Compound; Space group; Case; Functional; Remark; Result; measured
SiSe2; P-4m2, #115; -; rSCAN; doubtful: the result may have an error that comes from the set-up or the analysis; mean electron mass 0.25 m_e; -
Al12Mo2NbTi; I4/mmm, #139; neutral nitrogen interstitial, 32-atom supercell; HSE06 hybrid DFT; -; density of states within about 0.4 eV of the Fermi level 0.182 states/eV per atom; -
RuLaBa2O6; R-3, #148; indium on the ruthenium site, 1 in every 4 substituted; HISS; "not the ground state; doubtful: the moment doesn't fit the electron count, so bands are partly filled on this k-mesh"; "calculated widest gap near the Fermi level 1.719 eV; calculated gap between filled and empty levels 0.000 eV; net spin moment of the cell 9.805 μB; largest spin moment on one atom 1.902 μB"; -
chalcopyrite CdGeP2; I-42d; Sc substituting for Cd, 1 in 8; HSE06 hybrid DFT; -; "calculated widest gap near the Fermi level 1.338 eV; calculated gap between filled and empty levels 0.000 eV; net spin moment of the cell 1 μB; largest spin moment on one atom 0.307 μB"; undoped CdGeP2 (chalcopyrite, I-42d): band gap = 1.72 eV
TaRb3Se2Po2; Fmm2, #42; (110) slab, slab thickness = 17.0 Å; HSE06 hybrid DFT; -; calculated smallest direct gap 2.234 eV; -
LuAgSn; P63mc; (10-10) surface, 8.0 Å film; r2SCAN meta-GGA; -; "mean distance to the nearest neighbour 2.873 Å; distance between the film's outermost nuclei 6.792 Å; shortest distance between two atoms 2.784 Å"; -
InZnCsCl6; P312, #149; (11-20) slab, slab thickness = 6.5 Å; HSE06 hybrid DFT; -; "mean distance to the nearest neighbour 2.432 Å; distance between the film's outermost nuclei 6.868 Å; shortest distance between two atoms 2.174 Å"; -
CrRh2Te4; C2/m; (001) surface, 17.8 Å film; HISS; -; "density of states within about 0.2 eV of the Fermi level 0.233 states/eV per atom; spin polarisation near the Fermi level 45.24 %; largest spin moment on one atom 3.684 μB"; -
TlLuS2; R-3m, #166; (11-20) slab, slab thickness = 5.8 Å; GAM; doubtful: it includes the strain energy of another functional's geometry; surface energy 0.65 J/m2; -
Pd10Mn; C2/m, #12; -; SevenNet-l3i5 (machine-learned potential); -; energy of formation -0.10 eV/atom; -
Mg2GeSiN4; Pmn21, #31; iron on the silicon site, 1 in every 4 substituted; DFT (PBEsol); -; "net spin moment of the cell 4 μB; largest spin moment on one atom 2.739 μB"; -
RhV4; C2/m, #12; (010) slab, slab thickness = 4.1 Å; DFT (PBEsol); -; work function 4.60 eV; -
CoMnCrSi; F-43m, #216; -; PBEsol+DMFT; -; "largest lasting moment of a d shell in the paramagnet 2.336 μB; largest instantaneous moment of a d shell 2.790 μB"; -
half-Heusler SnCoTa; F-43m, #216; -; r2SCAN meta-GGA; -; mean electron mass 1.21 m_e; -
InCr4GeC2; P-6m2, #187; aluminum on the germanium site, 1 in every 4 substituted; MS0; -; "density of states within about 0.4 eV of the Fermi level 0.530 states/eV per atom; spin polarisation near the Fermi level 25.14 %; largest spin moment on one atom 2.328 μB"; -
TiMnPd6; P4/mmm; neutral Pd vacancy (next to 8 Pd and 4 Ti), 32-atom cell, from the pure elements; GAM; doubtful: it includes the strain energy of another functional's geometry; defect formation energy 1.93 eV; -